Simulation summary

revPBE run on Al4GaInO12Sc2 in P1 (remark: doubtful: it includes the strain energy of another functional's geometry) finished: ScGaAl2O6–ScInAl2O6 mixing energy (Cm endmembers as reference) = 1.339 meV atom⁻¹